Computed values

InGaZnO$_{4}$ (amorphous), O atom (bonded to 2 In and 1 Ga; 3.15 Å from the defect) at an O vacancy holding one H (charge +1; as H on metal; the missing O was bonded to 1 In and 3 Zn; nearest metals Zn at 1.8 Å, Zn at 2.0 Å, In at 2.2 Å, Zn at 2.6 Å and Ga at 3.3 Å) by r2SCAN (remark: not checked against measurements; a learned potential made the glass; without the cell's charged background, about 0.2 eV higher per unit of positive charge; with the core hole its sign may differ) -> initial-state O 1s binding energy relative to the average for oxygen in the defect-free film 0.12 eV, ΔE$_{B}$(O 1s, initial state) with respect to the same site in the defect-free cell 0.09 eV